Relaxed structures from a DFT study of Ti on Zr's site at the prismatic ⟨a⟩ edge dislocation in Zr (P63/mmc)

They can include metastable forms and reference structures, such as a clean host or a free molecule. Learned potentials proposed many of the starting structures, and made any amorphous part.

The defect in the dipole's cell (TiZr647), relaxed in PBEsol with the first 424 atoms held:
648
Lattice="42.8226 0 0 1.4974 33.2304 0 0 0 10.2462" pbc="T T T"
Zr 32.232 1.549 0.002
Zr 25.672 1.623 0.001
Zr 28.947 1.563 0.002
Zr 35.514 1.585 0.002
Zr 22.397 1.718 0.001
Zr 38.797 1.658 0.001
Zr 19.105 1.843 0.001
Zr 27.325 4.314 0.002
Zr 30.59 4.271 0.002
Zr 33.858 4.281 0.002
Zr 37.131 4.336 0.002
Zr 24.057 4.397 0.002
Zr 40.414 4.427 0.001
Zr 20.778 4.509 0.001
Zr 17.471 4.646 0.001
Zr 28.981 7.032 0.002
Zr 32.212 7.011 0.002
Zr 35.45 7.041 0.002
Zr 25.745 7.098 0.002
Zr 38.702 7.116 0.001
Zr 22.488 7.199 0.002
Zr 41.988 7.227 0.001
Zr 19.185 7.325 0.002
Zr 2.51 7.369 0
Zr 5.886 7.537 -0.001
Zr 15.815 7.493 0.002
Zr 9.193 7.571 0
Zr 12.492 7.559 0
Zr 27.467 9.833 0.002
Zr 30.615 9.784 0.002
Zr 33.768 9.786 0.002
Zr 36.917 9.84 0.002
Zr 24.33 9.92 0.002
Zr 40.05 9.937 0.001
Zr 21.213 10.041 0.002
Zr 43.151 10.082 0
Zr 18.153 10.219 0.001
Zr 3.355 10.304 0
Zr 6.324 10.525 0
Zr 15.158 10.459 0
Zr 9.267 10.57 -0.001
Zr 12.204 10.558 0.001
Zr 29.077 12.608 0.002
Zr 32.178 12.577 0.002
Zr 35.278 12.61 0.002
Zr 25.98 12.685 0.002
Zr 38.373 12.695 0.002
Zr 22.896 12.801 0.002
Zr 41.447 12.831 0.001
Zr 1.659 13.036 0
Zr 19.847 12.976 0.001
Zr 4.687 13.236 0
Zr 16.818 13.181 0.001
Zr 7.727 13.33 0
Zr 10.751 13.344 0
Zr 13.777 13.309 0.001
Zr 30.638 15.406 0.002
Zr 33.693 15.406 0.002
Zr 27.572 15.465 0.002
Zr 36.757 15.468 0.002
Zr 24.507 15.57 0.001
Zr 39.818 15.588 0.002
Zr 21.46 15.733 0.001
Zr 42.86 15.772 0.001
Zr 18.414 15.911 0.001
Zr 3.085 15.954 0
Zr 15.351 16.044 0
Zr 32.156 18.249 0.002
Zr 26.093 18.335 0.001
Zr 29.136 18.255 0.001
Zr 35.175 18.259 0.002
Zr 38.214 18.342 0.002
Zr 23.054 18.491 0.001
Zr 41.251 18.511 0.001
Zr 19.999 18.65 0.001
Zr 27.659 21.09 0.001
Zr 30.646 21.107 0.002
Zr 33.649 21.113 0.002
Zr 36.638 21.099 0.002
Zr 24.653 21.218 0.001
Zr 39.639 21.227 0.002
Zr 21.606 21.376 0
Zr 26.25 23.966 0.001
Zr 29.192 23.987 0.002
Zr 32.144 23.988 0.002
Zr 35.098 23.994 0.003
Zr 38.037 23.979 0.003
Zr 23.232 24.093 0
Zr 25.383 26.79 0
Zr 28.746 26.793 0
Zr 32.094 26.797 0.001
Zr 35.438 26.797 0.002
Zr 38.808 26.79 0.002
Zr 22.065 26.892 0
Zr 27.112 29.431 0.001
Zr 30.425 29.421 0.002
Zr 33.754 29.421 0.002
Zr 37.078 29.42 0.001
Zr 23.828 29.511 0.001
Zr 28.782 32.109 0.001
Zr 32.086 32.084 0.002
Zr 35.396 32.091 0.002
Zr 38.689 32.14 0.002
Zr 25.501 32.178 0.001
Zr 22.217 32.285 0.001
Zr 27.29 0.741 2.563
Zr 30.582 0.717 2.563
Zr 33.878 0.727 2.563
Zr 24.01 0.812 2.562
Zr 37.167 0.782 2.563
Zr 20.722 0.927 2.562
Zr 28.945 3.427 2.563
Zr 32.221 3.416 2.563
Zr 35.497 3.45 2.563
Zr 25.674 3.481 2.563
Zr 38.778 3.525 2.563
Zr 22.4 3.577 2.563
Zr 42.074 3.641 2.563
Zr 19.111 3.702 2.562
Zr 15.829 3.793 2.562
Zr 30.59 6.118 2.563
Zr 33.822 6.127 2.563
Zr 24.126 6.227 2.563
Zr 27.36 6.154 2.563
Zr 37.06 6.177 2.563
Zr 20.871 6.325 2.563
Zr 40.314 6.259 2.563
Zr 0.78 6.364 2.562
Zr 4.149 6.444 2.561
Zr 10.855 6.436 2.562
Zr 14.204 6.439 2.563
Zr 17.565 6.43 2.563
Zr 32.183 8.837 2.564
Zr 25.886 8.916 2.563
Zr 29.029 8.854 2.564
Zr 35.339 8.866 2.564
Zr 38.481 8.937 2.563
Zr 22.765 9.011 2.563
Zr 41.598 9.038 2.562
Zr 19.672 9.122 2.563
Zr 1.852 9.156 2.561
Zr 7.788 9.242 2.561
Zr 10.742 9.245 2.56
Zr 13.693 9.245 2.559
Zr 4.849 9.253 2.56
Zr 16.643 9.253 2.563
Zr 27.494 11.63 2.563
Zr 30.61 11.58 2.564
Zr 33.733 11.583 2.563
Zr 36.851 11.641 2.563
Zr 24.39 11.719 2.563
Zr 39.957 11.738 2.563
Zr 21.299 11.835 2.563
Zr 43.042 11.869 2.562
Zr 3.256 12.031 2.561
Zr 18.245 11.991 2.562
Zr 6.252 12.135 2.561
Zr 9.245 12.12 2.561
Zr 12.247 12.128 2.562
Zr 15.234 12.129 2.562
Zr 32.161 14.324 2.564
Zr 25.983 14.445 2.563
Zr 29.068 14.361 2.563
Zr 35.254 14.362 2.564
Zr 38.341 14.453 2.564
Zr 22.905 14.56 2.562
Zr 41.419 14.58 2.563
Zr 19.847 14.716 2.562
Zr 1.649 14.751 2.562
Zr 4.686 14.91 2.562
Zr 16.806 14.877 2.562
Zr 13.764 14.97 2.562
Zr 30.622 17.101 2.563
Zr 33.682 17.101 2.564
Zr 27.554 17.172 2.563
Zr 36.75 17.173 2.564
Zr 24.488 17.296 2.563
Zr 39.817 17.304 2.563
Zr 21.44 17.472 2.562
Zr 42.862 17.494 2.562
Zr 18.396 17.64 2.562
Zr 29.122 19.912 2.563
Zr 32.146 19.887 2.563
Zr 35.17 19.91 2.563
Zr 26.08 20.024 2.562
Zr 38.212 20.021 2.564
Zr 23.052 20.226 2.562
Zr 41.238 20.234 2.563
Zr 20.008 20.408 2.561
Zr 27.732 22.744 2.562
Zr 30.681 22.669 2.563
Zr 33.617 22.665 2.564
Zr 36.563 22.726 2.563
Zr 24.744 22.982 2.562
Zr 39.538 22.972 2.564
Zr 21.695 23.168 2.561
Zr 27.134 25.717 2.561
Zr 30.45 25.669 2.563
Zr 33.748 25.666 2.564
Zr 37.06 25.709 2.564
Zr 23.76 25.888 2.561
Zr 28.781 28.512 2.563
Zr 32.09 28.497 2.563
Zr 35.4 28.51 2.563
Zr 25.473 28.568 2.562
Zr 38.716 28.563 2.563
Zr 22.161 28.705 2.562
Zr 30.427 31.237 2.563
Zr 33.737 31.235 2.563
Zr 27.125 31.271 2.563
Zr 37.046 31.26 2.563
Zr 23.836 31.37 2.562
Zr 32.232 1.549 5.125
Zr 25.672 1.623 5.125
Zr 28.947 1.563 5.125
Zr 35.515 1.585 5.125
Zr 22.397 1.718 5.124
Zr 38.797 1.658 5.125
Zr 19.105 1.843 5.124
Zr 27.325 4.314 5.125
Zr 30.59 4.271 5.125
Zr 33.857 4.28 5.125
Zr 37.131 4.336 5.125
Zr 24.057 4.397 5.125
Zr 40.414 4.427 5.124
Zr 20.778 4.509 5.124
Zr 17.471 4.646 5.124
Zr 28.981 7.032 5.125
Zr 32.212 7.011 5.125
Zr 35.45 7.041 5.125
Zr 25.745 7.098 5.125
Zr 38.702 7.116 5.125
Zr 22.489 7.199 5.125
Zr 41.988 7.227 5.124
Zr 19.185 7.325 5.125
Zr 2.51 7.369 5.123
Zr 5.886 7.537 5.122
Zr 15.815 7.493 5.125
Zr 9.193 7.571 5.123
Zr 12.492 7.559 5.123
Zr 27.467 9.833 5.125
Zr 30.615 9.784 5.125
Zr 33.768 9.786 5.125
Zr 36.917 9.84 5.125
Zr 24.33 9.92 5.125
Zr 40.05 9.937 5.124
Zr 21.213 10.041 5.125
Zr 43.151 10.082 5.123
Zr 18.153 10.219 5.124
Zr 3.355 10.304 5.123
Zr 6.324 10.525 5.123
Zr 15.158 10.459 5.123
Zr 9.267 10.57 5.123
Zr 12.204 10.558 5.124
Zr 29.077 12.608 5.125
Zr 32.178 12.577 5.125
Zr 35.278 12.609 5.125
Zr 25.98 12.685 5.125
Zr 38.373 12.694 5.125
Zr 22.896 12.801 5.125
Zr 41.447 12.831 5.124
Zr 1.659 13.036 5.123
Zr 19.847 12.975 5.125
Zr 4.687 13.236 5.123
Zr 16.818 13.181 5.124
Zr 7.727 13.33 5.123
Zr 10.75 13.344 5.123
Zr 13.776 13.309 5.124
Zr 30.638 15.406 5.125
Zr 33.693 15.406 5.125
Zr 27.572 15.465 5.125
Zr 36.757 15.468 5.125
Zr 24.507 15.57 5.124
Zr 39.818 15.588 5.125
Zr 21.46 15.733 5.124
Zr 42.86 15.772 5.124
Zr 18.414 15.911 5.124
Zr 3.085 15.954 5.123
Zr 15.351 16.044 5.124
Zr 32.156 18.248 5.125
Zr 26.093 18.335 5.124
Zr 29.136 18.255 5.125
Zr 35.175 18.259 5.125
Zr 38.214 18.342 5.125
Zr 23.054 18.491 5.124
Zr 41.251 18.511 5.124
Zr 19.999 18.65 5.124
Zr 27.658 21.09 5.124
Zr 30.646 21.107 5.125
Zr 33.649 21.112 5.125
Zr 36.638 21.099 5.125
Zr 24.653 21.218 5.124
Zr 39.639 21.227 5.125
Zr 21.606 21.376 5.123
Zr 26.25 23.966 5.124
Zr 29.192 23.987 5.125
Zr 32.144 23.988 5.126
Zr 35.098 23.993 5.126
Zr 38.036 23.979 5.126
Zr 23.232 24.093 5.123
Zr 25.383 26.79 5.123
Zr 28.746 26.793 5.123
Zr 32.094 26.797 5.125
Zr 35.438 26.797 5.125
Zr 38.808 26.79 5.125
Zr 22.065 26.892 5.123
Zr 27.111 29.431 5.124
Zr 30.425 29.421 5.125
Zr 33.754 29.421 5.125
Zr 37.078 29.42 5.124
Zr 23.828 29.511 5.124
Zr 28.782 32.109 5.125
Zr 32.086 32.084 5.125
Zr 35.396 32.091 5.125
Zr 38.689 32.14 5.125
Zr 25.501 32.178 5.124
Zr 22.217 32.285 5.124
Zr 27.29 0.741 7.686
Zr 30.582 0.717 7.686
Zr 33.878 0.727 7.686
Zr 24.01 0.812 7.685
Zr 37.167 0.782 7.686
Zr 20.722 0.927 7.685
Zr 28.945 3.427 7.686
Zr 32.221 3.416 7.686
Zr 35.497 3.45 7.686
Zr 25.674 3.481 7.686
Zr 38.778 3.526 7.686
Zr 22.4 3.577 7.686
Zr 42.074 3.641 7.686
Zr 19.111 3.702 7.685
Zr 15.829 3.793 7.685
Zr 30.59 6.118 7.686
Zr 33.822 6.127 7.686
Zr 24.126 6.227 7.686
Zr 27.36 6.154 7.686
Zr 37.06 6.177 7.686
Zr 20.871 6.325 7.686
Zr 40.314 6.259 7.686
Zr 0.78 6.364 7.685
Zr 4.149 6.444 7.684
Zr 10.855 6.436 7.685
Zr 14.203 6.439 7.686
Zr 17.565 6.43 7.686
Zr 32.183 8.837 7.687
Zr 25.886 8.916 7.686
Zr 29.029 8.854 7.687
Zr 35.339 8.866 7.687
Zr 38.481 8.937 7.686
Zr 22.765 9.011 7.686
Zr 41.598 9.038 7.685
Zr 19.672 9.122 7.686
Zr 1.852 9.156 7.684
Zr 7.788 9.242 7.684
Zr 10.742 9.245 7.683
Zr 13.693 9.245 7.682
Zr 4.849 9.253 7.683
Zr 16.643 9.253 7.686
Zr 27.495 11.63 7.686
Zr 30.61 11.58 7.687
Zr 33.733 11.583 7.687
Zr 36.851 11.641 7.686
Zr 24.39 11.719 7.686
Zr 39.957 11.738 7.686
Zr 21.299 11.835 7.686
Zr 43.042 11.869 7.685
Zr 3.256 12.031 7.684
Zr 18.245 11.991 7.685
Zr 6.252 12.135 7.684
Zr 9.245 12.12 7.684
Zr 12.247 12.129 7.685
Zr 15.234 12.129 7.685
Zr 32.161 14.324 7.687
Zr 25.983 14.445 7.686
Zr 29.068 14.36 7.687
Zr 35.254 14.362 7.687
Zr 38.341 14.453 7.687
Zr 22.905 14.56 7.686
Zr 41.419 14.58 7.686
Zr 19.847 14.716 7.685
Zr 1.649 14.751 7.685
Zr 4.686 14.91 7.685
Zr 16.806 14.877 7.685
Zr 13.764 14.969 7.685
Zr 30.622 17.101 7.686
Zr 33.682 17.101 7.687
Zr 27.554 17.172 7.686
Zr 36.75 17.173 7.687
Zr 24.488 17.296 7.686
Zr 39.817 17.304 7.686
Zr 21.44 17.472 7.685
Zr 42.862 17.494 7.685
Zr 18.396 17.64 7.685
Zr 29.122 19.912 7.686
Zr 32.146 19.887 7.686
Zr 35.17 19.909 7.687
Zr 26.08 20.024 7.685
Zr 38.212 20.021 7.687
Zr 23.052 20.226 7.685
Zr 41.238 20.234 7.686
Zr 20.008 20.408 7.684
Zr 27.732 22.744 7.686
Zr 30.681 22.669 7.686
Zr 33.617 22.665 7.686
Zr 36.563 22.726 7.686
Zr 24.745 22.982 7.685
Zr 39.538 22.973 7.687
Zr 21.695 23.168 7.684
Zr 27.134 25.717 7.684
Zr 30.45 25.669 7.686
Zr 33.748 25.666 7.687
Zr 37.06 25.709 7.687
Zr 23.76 25.888 7.684
Zr 28.781 28.512 7.686
Zr 32.09 28.497 7.686
Zr 35.4 28.51 7.686
Zr 25.473 28.568 7.685
Zr 38.716 28.563 7.686
Zr 22.161 28.705 7.685
Zr 30.427 31.237 7.686
Zr 33.737 31.235 7.686
Zr 27.125 31.271 7.686
Zr 37.046 31.26 7.686
Zr 23.836 31.37 7.685
Zr 42.099 1.767 0.001
Zr 2.6 1.899 0.001
Zr 15.813 1.949 0.001
Zr 5.9 1.98 0.001
Zr 9.205 1.999 0
Zr 12.51 1.986 0.001
Zr 0.897 4.549 0.001
Zr 4.232 4.682 0.001
Zr 7.544 4.728 0
Zr 10.852 4.735 0
Zr 14.159 4.712 0.001
Zr 6.154 16.076 0.001
Zr 9.221 16.136 0
Zr 12.282 16.125 0.001
Zr 1.486 18.679 0
Zr 4.568 18.802 0
Zr 16.923 18.772 0.001
Zr 7.654 18.88 0
Zr 10.748 18.907 0
Zr 13.837 18.866 0
Zr 42.685 21.389 0.001
Zr 2.953 21.514 0.001
Zr 18.52 21.497 0
Zr 6.066 21.615 0
Zr 15.416 21.591 0
Zr 9.181 21.652 0.001
Zr 12.297 21.658 0
Zr 41.048 24.099 0.002
Zr 1.313 24.212 0.001
Zr 20.145 24.205 0
Zr 4.435 24.309 0.001
Zr 17.028 24.302 0
Zr 7.579 24.386 0.001
Zr 10.733 24.411 0.001
Zr 13.889 24.371 0
Zr 42.171 26.887 0.002
Zr 2.636 26.989 0.002
Zr 18.8 26.992 0
Zr 5.892 27.061 0.001
Zr 9.112 27.107 0.002
Zr 12.324 27.103 0.002
Zr 15.559 27.068 0
Zr 40.379 29.476 0.001
Zr 20.537 29.637 0.001
Zr 43.695 29.613 0.001
Zr 4.166 29.721 0.002
Zr 17.262 29.738 0.001
Zr 7.456 29.783 0.001
Zr 10.704 29.81 0.002
Zr 13.992 29.798 0.001
Zr 41.985 32.232 0.002
Zr 2.481 32.367 0.001
Zr 18.929 32.405 0.001
Zr 5.784 32.454 0.001
Zr 9.065 32.511 0.001
Zr 12.35 32.503 0.001
Zr 15.648 32.483 0.001
Zr 40.464 0.885 2.563
Zr 0.959 1.019 2.562
Zr 17.437 1.04 2.562
Zr 4.257 1.096 2.562
Zr 7.547 1.136 2.563
Zr 10.851 1.137 2.562
Zr 14.158 1.116 2.562
Zr 2.568 3.768 2.563
Zr 5.869 3.811 2.562
Zr 9.191 3.807 2.562
Zr 12.516 3.806 2.562
Zr 7.513 6.435 2.562
Zr 7.722 14.977 2.562
Zr 10.741 14.984 2.562
Zr 3.085 17.672 2.562
Zr 6.147 17.777 2.562
Zr 9.209 17.829 2.562
Zr 12.265 17.821 2.562
Zr 15.332 17.757 2.562
Zr 1.459 20.433 2.563
Zr 16.927 20.535 2.562
Zr 4.539 20.562 2.562
Zr 7.631 20.629 2.561
Zr 13.829 20.623 2.562
Zr 10.733 20.652 2.561
Zr 42.58 23.183 2.563
Zr 2.869 23.319 2.563
Zr 18.582 23.297 2.561
Zr 6.009 23.417 2.566
Zr 9.15 23.44 2.557
Zr 15.444 23.392 2.563
Zr 12.293 23.457 2.565
Zr 40.45 25.893 2.564
Zr 20.446 26.015 2.561
Zr 43.789 26.027 2.563
Zr 4.253 26.135 2.565
Zr 17.18 26.12 2.561
Zr 7.517 26.215 2.594
Zr 10.685 26.238 2.597
Zr 13.934 26.196 2.565
Zr 42.053 28.705 2.563
Zr 2.527 28.824 2.562
Zr 18.88 28.819 2.562
Zr 5.805 28.912 2.559
Zr 9.079 28.92 2.593
Zr 15.614 28.907 2.561
Zr 12.351 28.961 2.557
Zr 40.349 31.346 2.563
Zr 20.542 31.496 2.562
Zr 43.669 31.486 2.563
Zr 4.143 31.59 2.562
Zr 7.434 31.642 2.566
Zr 17.267 31.596 2.562
Zr 10.7 31.667 2.567
Zr 13.993 31.663 2.561
Zr 42.099 1.767 5.124
Zr 2.6 1.897 5.124
Zr 15.813 1.948 5.124
Zr 5.9 1.974 5.124
Zr 9.205 1.993 5.123
Zr 12.508 1.983 5.123
Zr 0.897 4.548 5.124
Zr 4.232 4.68 5.123
Zr 7.544 4.725 5.123
Zr 10.851 4.733 5.123
Zr 14.159 4.711 5.124
Zr 6.154 16.078 5.123
Zr 9.221 16.137 5.123
Zr 12.282 16.126 5.124
Zr 1.487 18.68 5.123
Zr 4.57 18.804 5.123
Zr 16.922 18.773 5.124
Zr 7.655 18.884 5.123
Zr 10.746 18.911 5.123
Zr 13.835 18.868 5.123
Zr 42.686 21.391 5.125
Zr 2.958 21.518 5.124
Zr 18.518 21.498 5.123
Zr 6.072 21.617 5.123
Zr 15.412 21.594 5.123
Zr 9.18 21.663 5.124
Zr 12.292 21.661 5.123
Zr 41.048 24.1 5.125
Zr 1.316 24.215 5.124
Zr 20.144 24.205 5.123
Zr 4.444 24.32 5.123
Zr 17.024 24.305 5.123
Zr 7.613 24.41 5.125
Zr 10.702 24.426 5.124
Zr 13.875 24.378 5.123
Zr 42.173 26.887 5.125
Zr 2.641 26.991 5.125
Zr 18.798 26.992 5.123
Zr 5.918 27.076 5.124
Ti 9.103 27.112 5.124
Zr 12.298 27.122 5.125
Zr 15.556 27.07 5.123
Zr 40.38 29.476 5.124
Zr 20.537 29.637 5.124
Zr 43.697 29.612 5.124
Zr 4.171 29.719 5.124
Zr 7.463 29.749 5.124
Zr 17.259 29.738 5.124
Zr 10.699 29.77 5.125
Zr 13.984 29.795 5.124
Zr 41.986 32.232 5.125
Zr 2.483 32.365 5.124
Zr 5.784 32.448 5.124
Zr 18.928 32.405 5.124
Zr 9.065 32.497 5.124
Zr 12.35 32.497 5.124
Zr 15.645 32.48 5.124
Zr 10.684 26.239 7.648
Zr 40.465 0.885 7.686
Zr 0.959 1.019 7.686
Zr 17.437 1.04 7.685
Zr 4.257 1.096 7.685
Zr 7.548 1.136 7.683
Zr 10.851 1.137 7.685
Zr 14.158 1.115 7.685
Zr 2.568 3.768 7.685
Zr 5.869 3.811 7.685
Zr 9.191 3.807 7.684
Zr 12.516 3.806 7.685
Zr 7.513 6.435 7.684
Zr 7.722 14.977 7.685
Zr 10.741 14.984 7.685
Zr 3.085 17.672 7.684
Zr 6.147 17.777 7.685
Zr 9.209 17.828 7.685
Zr 12.266 17.821 7.685
Zr 15.332 17.757 7.684
Zr 1.458 20.433 7.685
Zr 16.927 20.535 7.684
Zr 4.539 20.562 7.684
Zr 7.631 20.629 7.686
Zr 13.829 20.623 7.684
Zr 10.733 20.651 7.686
Zr 42.579 23.184 7.686
Zr 2.869 23.32 7.684
Zr 18.582 23.297 7.683
Zr 6.008 23.417 7.68
Zr 9.151 23.438 7.69
Zr 15.445 23.392 7.682
Zr 12.294 23.457 7.681
Zr 40.45 25.894 7.687
Zr 20.446 26.015 7.684
Zr 43.789 26.027 7.686
Zr 4.253 26.135 7.683
Zr 17.18 26.12 7.684
Zr 7.517 26.216 7.653
Zr 13.934 26.196 7.681
Zr 42.053 28.706 7.686
Zr 2.527 28.824 7.687
Zr 18.88 28.819 7.685
Zr 5.804 28.912 7.689
Zr 9.08 28.92 7.653
Zr 15.614 28.907 7.685
Zr 12.352 28.961 7.69
Zr 40.349 31.347 7.686
Zr 20.542 31.496 7.685
Zr 43.669 31.486 7.686
Zr 4.143 31.59 7.687
Zr 7.434 31.642 7.681
Zr 17.267 31.597 7.686
Zr 10.7 31.668 7.68
Zr 13.993 31.663 7.686

The defect in the perfect supercell (TiZr255), relaxed in PBEsol with the first 38 atoms held:
256
Lattice="25.4644 0 0 12.7322 22.0528 0 0 0 10.2462" pbc="T T T"
Zr 12.732 1.838 0
Zr 12.732 7.351 0
Zr 11.141 10.108 0
Zr 14.324 10.108 0
Zr 19.098 12.864 0
Zr 31.83 12.864 0
Zr 23.873 15.621 0
Zr 27.056 15.621 0
Zr 25.464 18.377 0
Zr 12.732 3.676 2.562
Zr 12.732 9.189 2.562
Zr 7.958 11.945 2.562
Zr 17.507 11.945 2.562
Zr 22.281 14.702 2.562
Zr 25.464 14.702 2.562
Zr 28.648 14.702 2.562
Zr 23.873 17.459 2.562
Zr 27.056 17.459 2.562
Zr 25.464 20.215 2.562
Zr 12.732 1.838 5.123
Zr 12.732 7.351 5.123
Zr 11.141 10.108 5.123
Zr 14.324 10.108 5.123
Zr 19.098 12.864 5.123
Zr 31.83 12.864 5.123
Zr 23.873 15.621 5.123
Zr 27.056 15.621 5.123
Zr 25.464 18.377 5.123
Zr 12.732 3.676 7.685
Zr 12.732 9.189 7.685
Zr 7.958 11.945 7.685
Zr 17.507 11.945 7.685
Zr 22.281 14.702 7.685
Zr 25.464 14.702 7.685
Zr 28.648 14.702 7.685
Zr 23.873 17.459 7.685
Zr 27.056 17.459 7.685
Zr 25.464 20.215 7.685
Zr 3.137 1.85 0
Zr 6.35 1.84 -0.001
Zr 9.542 1.839 0
Zr 15.923 1.839 0
Zr 19.115 1.841 0
Zr 22.329 1.85 0
Ti 25.465 1.838 -0.001
Zr 23.888 4.548 0
Zr 27.044 4.55 0
Zr 4.766 4.59 0
Zr 7.954 4.594 0
Zr 11.14 4.594 0
Zr 14.326 4.594 0
Zr 17.512 4.595 0
Zr 20.7 4.59 0.001
Zr 6.364 7.348 0
Zr 19.102 7.348 0
Zr 22.289 7.336 0
Zr 25.465 7.337 0
Zr 28.642 7.337 0
Zr 9.548 7.351 0
Zr 15.917 7.351 0
Zr 7.957 10.108 0
Zr 17.509 10.107 0
Zr 20.694 10.101 0
Zr 23.874 10.103 0
Zr 27.056 10.103 0
Zr 30.236 10.101 0
Zr 9.55 12.867 0
Zr 12.733 12.866 0
Zr 15.916 12.866 0
Zr 22.282 12.863 0
Zr 25.465 12.863 0
Zr 28.648 12.863 0
Zr 11.144 15.626 0
Zr 14.323 15.625 0
Zr 17.503 15.628 0
Zr 20.689 15.622 0
Zr 30.241 15.623 0
Zr 33.427 15.627 0
Zr 12.733 18.389 0
Zr 15.906 18.392 0
Zr 19.095 18.381 0
Zr 22.28 18.378 0
Zr 28.65 18.379 0
Zr 31.836 18.382 0
Zr 35.025 18.391 0
Zr 17.494 21.142 0
Zr 20.685 21.137 0
Zr 23.872 21.135 0
Zr 27.058 21.135 0
Zr 30.245 21.137 0
Zr 33.436 21.142 0
Zr 14.291 21.17 -0.001
Zr 36.639 21.169 0
Zr 1.558 0.937 2.526
Zr 23.904 0.937 2.526
Zr 25.464 3.638 2.527
Zr 4.758 0.92 2.557
Zr 7.949 0.919 2.561
Zr 11.137 0.919 2.562
Zr 14.325 0.919 2.562
Zr 17.513 0.919 2.562
Zr 20.704 0.921 2.557
Zr 3.189 3.68 2.567
Zr 6.367 3.676 2.562
Zr 9.549 3.675 2.562
Zr 15.914 3.676 2.562
Zr 19.095 3.676 2.563
Zr 22.273 3.68 2.568
Zr 4.775 6.433 2.562
Zr 7.957 6.432 2.562
Zr 11.14 6.432 2.562
Zr 14.323 6.432 2.562
Zr 17.505 6.433 2.562
Zr 20.687 6.433 2.563
Zr 23.878 6.417 2.558
Zr 27.049 6.417 2.557
Zr 6.366 9.189 2.562
Zr 9.549 9.188 2.562
Zr 15.914 9.189 2.562
Zr 19.097 9.188 2.562
Zr 22.284 9.181 2.562
Zr 25.463 9.182 2.56
Zr 28.643 9.182 2.561
Zr 11.14 11.945 2.562
Zr 14.323 11.945 2.562
Zr 20.69 11.943 2.562
Zr 23.872 11.942 2.562
Zr 27.055 11.943 2.561
Zr 30.237 11.942 2.562
Zr 9.549 14.701 2.562
Zr 12.732 14.7 2.562
Zr 15.915 14.701 2.562
Zr 19.096 14.703 2.562
Zr 31.832 14.703 2.561
Zr 11.139 17.456 2.562
Zr 14.323 17.456 2.562
Zr 17.502 17.464 2.562
Zr 20.687 17.46 2.562
Zr 30.241 17.46 2.561
Zr 33.425 17.465 2.561
Zr 12.731 20.206 2.567
Zr 15.904 20.227 2.558
Zr 19.092 20.218 2.559
Zr 22.278 20.216 2.561
Zr 28.65 20.216 2.561
Zr 31.835 20.218 2.56
Zr 35.022 20.227 2.557
Zr 3.171 1.831 5.123
Zr 6.355 1.837 5.123
Zr 9.544 1.838 5.123
Zr 15.921 1.838 5.123
Zr 19.11 1.837 5.123
Zr 22.294 1.831 5.123
Zr 25.465 1.839 5.123
Zr 4.775 4.595 5.123
Zr 7.958 4.594 5.123
Zr 11.141 4.594 5.123
Zr 14.325 4.594 5.123
Zr 17.508 4.594 5.123
Zr 20.691 4.595 5.124
Zr 23.887 4.587 5.123
Zr 27.043 4.588 5.123
Zr 22.289 7.342 5.123
Zr 28.641 7.342 5.123
Zr 6.366 7.352 5.123
Zr 9.549 7.351 5.123
Zr 15.916 7.351 5.123
Zr 19.1 7.352 5.123
Zr 25.465 7.353 5.123
Zr 7.957 10.108 5.123
Zr 17.508 10.108 5.123
Zr 20.693 10.104 5.123
Zr 23.874 10.108 5.123
Zr 27.056 10.108 5.123
Zr 30.237 10.104 5.123
Zr 9.55 12.866 5.123
Zr 12.733 12.865 5.123
Zr 15.916 12.865 5.123
Zr 22.282 12.864 5.123
Zr 25.465 12.865 5.123
Zr 28.648 12.864 5.123
Zr 11.142 15.622 5.123
Zr 14.325 15.622 5.123
Zr 17.505 15.626 5.123
Zr 20.69 15.621 5.123
Zr 30.241 15.622 5.123
Zr 33.425 15.626 5.123
Zr 12.733 18.378 5.123
Zr 15.912 18.388 5.123
Zr 19.099 18.379 5.123
Zr 22.282 18.377 5.123
Zr 28.648 18.378 5.123
Zr 31.831 18.379 5.123
Zr 35.019 18.388 5.123
Zr 14.324 21.149 5.123
Zr 17.508 21.134 5.123
Zr 20.69 21.134 5.123
Zr 23.873 21.134 5.123
Zr 27.058 21.134 5.123
Zr 30.24 21.134 5.123
Zr 33.423 21.135 5.123
Zr 36.606 21.149 5.123
Zr 1.558 0.937 7.718
Zr 4.757 0.921 7.688
Zr 7.949 0.919 7.684
Zr 11.137 0.919 7.685
Zr 14.325 0.919 7.685
Zr 17.513 0.919 7.685
Zr 20.704 0.921 7.689
Zr 23.903 0.937 7.719
Zr 25.463 3.638 7.719
Zr 3.189 3.679 7.679
Zr 6.367 3.676 7.684
Zr 9.548 3.675 7.685
Zr 15.914 3.676 7.685
Zr 19.095 3.676 7.684
Zr 22.273 3.679 7.679
Zr 4.775 6.433 7.684
Zr 7.957 6.432 7.685
Zr 11.139 6.432 7.685
Zr 14.323 6.432 7.685
Zr 17.505 6.432 7.684
Zr 20.687 6.433 7.684
Zr 23.878 6.416 7.689
Zr 27.049 6.417 7.688
Zr 6.366 9.188 7.685
Zr 9.549 9.188 7.685
Zr 15.914 9.189 7.685
Zr 19.097 9.189 7.685
Zr 22.284 9.181 7.685
Zr 25.463 9.182 7.687
Zr 28.643 9.182 7.684
Zr 11.14 11.945 7.685
Zr 14.323 11.945 7.685
Zr 20.69 11.943 7.685
Zr 23.872 11.942 7.685
Zr 27.054 11.942 7.685
Zr 30.237 11.942 7.685
Zr 9.549 14.701 7.685
Zr 12.732 14.7 7.684
Zr 15.915 14.701 7.685
Zr 19.096 14.703 7.685
Zr 31.832 14.703 7.685
Zr 11.14 17.456 7.684
Zr 14.323 17.456 7.684
Zr 17.502 17.464 7.685
Zr 20.687 17.46 7.685
Zr 30.241 17.46 7.685
Zr 33.425 17.464 7.685
Zr 12.731 20.206 7.679
Zr 15.904 20.227 7.688
Zr 19.092 20.218 7.686
Zr 22.278 20.216 7.685
Zr 28.65 20.216 7.686
Zr 31.835 20.218 7.686
Zr 35.022 20.227 7.688
